Calculated properties

crystal	space group	case	method	remark	ionization energy [eV]
SrTe	P6$_{3}$/mmc	(11$\bar{2}$0)-oriented surface, 11.5 Å thick layer	r2SCAN	-	4.73
InGaS2	P63mc	sheet, 3 layers	PBEsol+D3(BJ)	doubtful	6.33
ZrSeTe	P2$_{1}$/m	freestanding sheet, layer count 2	HSE06+D3(BJ)	-	5.23
PbCd2SeTe2	Cm	(010) surface, 4.5 Å film	HSE12s	-	5.74